Simulation summary

[r²SCAN] Yb6O6SeS2 (P-31m): B0 = 138 GPa
[HSE06] monoclinic PtCd2Ag2 (Cm): average volume per atom = 18 Å³/atom